Zn4SSeTe2 [R3m] / PET-OMAD-S (machine-learned potential) / lowest optical phonon at the zone centre (negative if imaginary) 36.22 cm⁻¹